Calculated properties

## bare WC(0001), ending in W, ordered monolayer of the carboxylic acid C5H10O2 (R-COOH → RCOO* + ½ H2, R = butyl), 3.9 molecules per nm², 2 per cell
rev-vdW-DF2 results
remark: this kind of calculation missed its lab check; a carboxylate has bent over, and binds through its carbon too
SAM thickness (uncoated surface's top atom to molecules' top atom, H atoms excluded): 5.5 Å

## beta-Si3N4 (P63/m), C on N's site next to a vacancy of N, on the N site with 3 Si neighbours at a mean 1.73 Å and the N site with 3 Si neighbours at a mean 1.74 Å, net spin 1 μB at charge +1 and 0 μB at charge 0, in a metastable form at charge +1
DD-r²SCAN results
remark: one charge is never the lowest (negative U); one vibration describes it poorly; such values missed their lab check
Huang–Rhys S of the final charge state +1 after a vertical transition at the geometry of charge state 0: 32
effective phonon energy ħΩ in charge state +1, along the +1/0 configuration coordinate: 27 meV
Huang–Rhys S of the final charge state 0 after a vertical transition at the geometry of charge state +1: 35
effective phonon energy ħΩ in charge state 0, along the +1/0 configuration coordinate: 27 meV
emission linewidth at 0 K for electron capture by the +1 charge state: 0.47 eV

## initially bare Mo(100), then modified (added F: 10.1 per nm²), recoil ejection of Mo from the surface, kick along the outward normal to the Mo atom, which has 9 Mo-Mo and 2 Mo-F bonds to the surface and lies 1.43 Å below the highest atom, 0.79 nm² cell at 0 K
PBEsol on r²SCAN geometries results
remark: the same calculation in r2SCAN missed its lab check on differences between elements' cohesive energies
E_removal (neutral Mo to infinite separation, unrelaxed): 9.64 eV

## boron nitride (BN) (F-43m, cubic), Ti replacing B at a full screw dislocation, Burgers vector 1/2⟨110⟩, line along ⟨110⟩, lowest core structure found, one defect per 10.2 Å of line
r²SCAN results
nearest-neighbor distance of Ti in bulk, q = +1: 1.81 Å
net charge on the titanium atom from Löwdin population analysis, for the bulk defect with total charge +1: 1.31 e

## amorphous indium gallium zinc oxide with an atomic ratio of In:Ga:Zn = 1:3:6, Ga atom (bonded to 4 O at 1.79 to 1.89 Å), defect-free, quenched sample 5
LAK on r²SCAN geometries results
remark: such values missed their lab check; a learned potential made the glass; the sign means little, as η is near 1
⁷¹Ga NMR quadrupolar coupling parameter C_Q: -20.4 MHz

## clean, distorted cubic TaN(100) surface, surface Ta atom (bonded to 5 N, and to Ge of the adsorbate; 0.6 Å below the adsorbate-free surface's top heavy atom) beside reacted GeCl4 (split into Cl2Ge (on Ta) and 2 × Cl (on Ta)), coverage 0.65 per nm²
PBEsol ΔSCF on r²SCAN+rVV10 geometries results
remark: its lab check passed, but had no case like this; the thin slab distorts; the surface is metastable, as it has a lower form; the slab is probably too thin, so it may be 0.4 eV off; its calibration, in a metal, may not carry over; other products may be lower
Ta 4f7/2 core-level binding energy (CLBE, Fermi-level reference, aligned to one measured peak): 23.30 eV

## gaseous P(NEt2)2(OH), name: bis(diethylamino)(hydroxy)phosphine
ωB97M-V//ωB97X-D3(BJ) results
energy of the optimised cation relative to the vertically ionised molecule: -0.32 eV

## gaseous SiH2(OEt), name: ethoxodihydridosilicon
binary-encounter-Bethe (BEB) theory on G0W0 levels//ωB97X-D3(BJ) results
remark: this method missed its lab check
maximum of the total ionization cross section σ_ion(E) for electron collisions: 11.6 Å²

## α-cristobalite SiO2(101) with 4.9 single Si-OH groups per nm², reaction O-WF5* + N2H4 → O-WF4(NHNH2)* + HF (co-reactant's ligand exchange; following O-H* + WF6 → O-WF5* + HF; the grafted W is bonded to one O of the surface), 1.63 nm² cell
RPBE//r²SCAN+rVV10 results
remark: r2SCAN+rVV10 missed its lab check on barriers; a higher saddle may lie on the way; a lower path may exist
Ea from the adsorbed state: 2.09 eV
energy of the transition state above the separated reactants: 1.92 eV
ΔE‡_rev (adsorbed products): 0.64 eV

## LaCl3(10-10), reaction La* + PEt3(g) → La(PEt3)* at a top La atom (originally bonded to 8 Cl), 1.96 nm² cell
RPBE//r²SCAN+rVV10 results
remark: not checked against measurements
ligand uptake energy (negative = exothermic): -0.18 eV

## Ga dangling bond with three N back-bonds plus an added F atom near the interface between Si3N4 and the polar faces of Al0.25Ga0.75N, 0.6 Å into the Al0.25Ga0.75N from interface 1, the metal face, (0001), of Al0.25Ga0.75N against Si3N4
HSE06 results
remark: one site in one model; the passivant also bonds to other atoms
net magnetic moment (spin only) in charge state +2: 0.00 μ_B
shortest interatomic distance from the F atom to a bonded neighbour, Si, charge state +2: 1.669 Å
IAO atomic charge of F for the defect in charge state +2: -0.47 e

## chlorine substituting for oxygen in amorphous indium gallium zinc oxide (In:Ga:Zn = 2:1:2), at an O site originally bonded to Ga at 1.80 Å, Zn at 1.96 Å, In at 2.10 Å
DD-PBE0 results
remark: a learned potential made the glass; not checked against measurements; one site in one model
Fermi level, counted upwards from the conduction band minimum, at which the ion takes two electrons and parts into a neutral O vacancy and a distant ion (charge +1): 0.11 eV

## rhombohedral LaAlO3 (R-3c), Ti on Al's site, net spin 0 μB at charge +1 and 1 μB at charge 0
HISS + one-dimensional multiphonon theory with HSE06 coupling results
remark: from an extrapolated curve; other routes probably dominate; depends on where the coupling is taken; such values missed their lab check badly, and real capture can be far faster
direct multiphonon-emission cross section for conduction-band electron capture at room temperature, q = +1: 1.5e-17 cm²

## ordered Mg0.75Cd0.25Te (P-43m, cubic), Si on the Cd site, an ordered alloy
G0W0@r²SCAN + r²SCAN+rVV10 relaxation energies results
remark: spin-orbit coupling matters here, and is left out; a charge may not be stable; the host's gap may be too narrow; not converged with the cell's size; not checked against measurements
(1-/0) acceptor level above the valence band: 3.18 eV

## θ-alumina, pair made of an O vacancy defect and Si on the Al site, charge 0, spin 1/2, on the Al site with 4 O at a mean 1.77 Å and the O site with 3 Al at a mean 1.79 Å, about C1 symmetry, nucleus: O with 4 Al at 1.79 to 2.01 Å, 2.01 Å from the atom with the most spin
r²SCAN on HSE06 geometries results
remark: in a test radical the isotropic part was over 25% off the all-electron value
a_iso(¹⁷O): -53.4 MHz
electron–nuclear dipolar coupling constant T for ¹⁷O (A∥ = A_iso + 2T): -5.47 MHz

## the gas-phase ligand exchange InCl3 + GeH4 → InHCl2 + GeH3Cl
PW6B95-D3(BJ)//ωB97X-D3(BJ) results
remark: not checked against measurements
enthalpy barrier at 298 K with respect to the free reactants on the singlet potential energy surface: 78.0 kJ mol⁻¹

## aqueous cleavage of the Zn-O bond of Zn(OH)(H2O)2-OZn(OH)(H2O)2 (a cluster model of an oxide of In, Ga, Zn or Sn, such as IGZO or ITO) by water (helped by NH3), 3 further explicit waters, etchant at 1 mol/L, hydrolysis
r²SCAN-D4/SMD//B3LYP-D4 results
remark: this method missed its lab check; the change with temperature is unreliable; the metal has fewer neighbors than in many solids, so may react far more easily than its film; the metal may hold too few waters; ωB97M-V's barriers on metals are below measured ones; forms with a further bridge, which can be much lower, were left out
base-10 logarithm of the per-bond Eyring rate in s⁻¹ at 80 °C and an etchant concentration of 1 mol L⁻¹: 4.7

## OH/H-terminated Si(100)-(2×1) (one of each per dimer, all OH on the same side of the dimer row), band of the antisymmetric Mo-O stretch of O bonded to Mo (one mode per cell) at the reacting site after the step O-H* + O-MoO2Cl* → (O)2MoO2* + HCl (earlier: MoO2Cl2 binds at O-H and loses Cl as HCl), 1.2 nm² cell
rev-vdW-DF2 results
remark: the product may have lower forms
ν̃_harm: 937 cm-1

## amorphous indium gallium zinc oxide with an atomic ratio of In:Ga:Zn = 10:1:1, O atom (bonded to 3 In and 1 Ga; 2.94 Å from the defect) at an O vacancy holding two H (charge +2; as one H on metal and a hydroxyl; the missing O was bonded to 3 In and 1 Ga; nearest metals Ga at 1.8 Å, In at 2.2 Å, In at 2.5 Å, In at 2.8 Å and In at 3.6 Å)
HSE06 on r²SCAN geometries results
remark: such values missed their lab check; a learned potential made the glass; includes a lasting rearrangement of the glass
¹⁷O quadrupolar coupling constant C_Q: -2.92 MHz

## glassy phosphosilicate network of composition Si32P4O74 with 0.125 P atoms per Si, reaction Si-O + H2S → Si-SH + H-O of one molecule with one Si-O bond, lowest found in a search over such bonds
r²SCAN on r²SCAN+rVV10 geometries results
remark: barely checked against measurements; the glass is a bond-switching model; probably about 0.2 eV too low, to judge by coupled cluster on molecules
TS energy (relative to the isolated molecule and bare glass): 1.34 eV

## P63mc AlN containing 1.3×10²¹ cm⁻³ of Y_Al substitutional defects (2.78% of Al sites), periodic array of neutral dopants, at the undoped r2SCAN lattice, no spin-orbit coupling
LAK on r²SCAN geometries results
remark: not checked against measurements
calculated VBM-referenced mean energy of the in-gap impurity band (IB): 0.12 eV
calculated minimum energy E_min of the impurity-derived gap states (vs. VBM): 0.02 eV
calculated upper edge of the dopant-induced band in the gap with respect to the valence-band maximum: 0.17 eV
filling factor of the impurity band within the energy gap: 100 %
proportion of the impurity-induced gap states residing on yttrium: 22 %
percentage of the dopant-induced band in the gap residing on the atoms next to yttrium: 45 %

## monoclinic gallium oxide, pair made of a Ga vacancy defect and S on the O site, on the Ga site with 4 O neighbours at a mean 1.84 Å and the O site with 3 Ga neighbours at a mean 1.87 Å, net spin 0 μB at charge +3 and 1 μB at charge +2
DD-r²SCAN results
remark: it has rearranged away from the named sites; the same atoms are lower as another defect; one charge is never the lowest (negative U); one vibration describes it poorly; from an extrapolated curve; such values missed their lab check
Huang–Rhys S of the final charge state +2 after a vertical transition at the geometry of charge state +3: 66

## O vacancy with added H near the amorphous Al2O3/amorphous SiO2 interface, 1.2 Å into the amorphous Al2O3 from interface 2
HSE06 results
remark: one site in one model; shallow levels aren't counted; the passivant doesn't stay bonded at the defect; includes a wider rearrangement of the stack
stable defect charge at EF − EV = 0, with EV that of a-Al2O3: 3 e
most stable charge state when EF lies at the CBM of a-Al2O3: -1 e

## interstitial H near the interface of amorphous La2O3 on amorphous SiO2, 2.4 Å into the amorphous SiO2 from interface 1, bonded to 1 O at charge +1, bonded to 1 Si at charge -1, Fermi level at the VBM of amorphous La2O3, against H2 molecules
HSE06 results
remark: one site in one model; includes a wider rearrangement of the stack; not converged with the cell's size; not checked against measurements
defect formation energy E_f for q = -1: 3.94 eV

## wet-etch step in which aqueous NH2OH, reacting through its O, breaks the Mo-O bond of MoO2(OH)-OMoO2OH (cluster model for MoO3), 3 further explicit waters, etchant at 1 mol/L, a path on which the metal first binds the new group
PBE0-D3(BJ)/SMD//B3LYP-D4 results
remark: this method missed its lab check; includes the metal's uptake of water; the metal may hold too few waters; forms with a further bridge, which can be much lower, were left out
Gibbs free energy of association of the separated reactants into the reactant complex at 25 °C: -30.8 kJ mol⁻¹
ΔG_TS1 referenced to the separate reactants (Mo–O bond making and H transfer, T = 25 °C): -22.9 kJ mol⁻¹
free energy at 25 °C of the intermediate with the bond unbroken and a new non-aqua ligand on the metal centre, relative to the isolated reactants: -33.3 kJ mol⁻¹
G_rel(TS2) at 25 °C (Mo–O bond rupture, isolated reactants = 0): 0.9 kJ mol⁻¹
ΔG of the product complex vs. separated reactants (25 °C): -7.0 kJ mol⁻¹

## amorphous indium gallium zinc oxide with an atomic ratio of In:Ga:Zn = 1:4:1, Ga atom (bonded to 4 O at 1.82 to 1.87 Å) (the higher in coupling of 2 such), defect-free, quenched sample 8
LAK on r²SCAN geometries results
remark: such values missed their lab check; a learned potential made the glass
⁷¹Ga NMR quadrupolar coupling parameter C_Q: 13.5 MHz

## monoclinic (P21/c) Hf0.5Zr0.5O2 with La on 6.25% of the cation sites, Gd on 6.25% of the cation sites and compensating vacancies on 3.12% of the O sites, stress-free, one quasi-random Hf14Zr14La2Gd2O62 cell
HSE06 results
εr^S (static, mean): 19.5
smallest principal component of the clamped static dielectric tensor: 16.9
intermediate principal static dielectric constant at constant strain: 20.2
ε_max^S (static, largest principal value): 21.3

## Ru(10-10) slab, initially bare, with F surface coverage of 6.5 atoms per square nanometre, removal of one surface atom as RuF5(g), 0.92 nm² cell
r²SCAN+rVV10 results
remark: not checked against measurements; an upper bound; its electronic state is in doubt; r2SCAN+rVV10's magnetism here may be an artefact
minimum removal energy over the sites sampled, any ligands coming from the surface: 8.45 eV

## 4H-silicon carbide, pair made of Mg on the Si site and Al on the Si site, 4H polytype, charge 0, spin 3/2, on the hexagonal site of Si and the quasi-cubic site of Si, about Cs symmetry, nucleus: Mg with 4 C at 2.10 to 2.13 Å, part of the defect, 2.1 Å from the atom with the most spin
r²SCAN on HSE06 geometries results
CQ(²⁵Mg): 1.32 MHz
net spin within the atom's Voronoi cell: 0.148 electrons

## ZnSe (space group F-43m) doped with Al to 1.4×10²¹ cm⁻³ (6.25% substitution of Zn), periodic array of neutral dopants, at the undoped r2SCAN lattice, no spin-orbit coupling
r²SCAN results
remark: not checked against measurements
scattering potential of the dopant for conduction electrons (product of cell volume and r.m.s. matrix element, wave vector change 1.11 Å⁻¹, 1.25 eV from the band edge): 8 eV Å³

## Rh (Fm-3m), in tension along [211], other stresses relaxed
RPBE results
true stress σ at a tensile strain of 1%: 3.66 GPa
true stress σ at a tensile strain of 2.5%: 8.62 GPa
true stress σ at a tensile strain of 5%: 15.5 GPa
true stress σ at a tensile strain of 7.5%: 20.6 GPa

## amorphous indium gallium zinc oxide with an atomic ratio of In:Ga:Zn = 1:3:2, O atom (neighbours Ga at 1.93 Å (which has 5 O), Ga at 1.94 Å (5 O), Zn at 2.04 Å (5 O), In at 2.16 Å (5 O)), defect-free, quenched sample 7, 1 eV broadening, energy scale calibrated to ZnO's measured peak
r²SCAN with half a core hole results
remark: such values missed their lab check; a learned potential made the glass
photon energy at which the O K-edge absorption cross section first reaches 0.25 Mb: 532.48 eV
intensity-weighted mean energy of the O K-edge absorption (528–548 eV): 539.34 eV
O K-edge XANES peak energy (peak 1 of 3): 535.2 eV
photon energy of O K-edge absorption peak 2 of 3: 539.9 eV
E_peak (O K-edge absorption, peak 3 of 3): 542.5 eV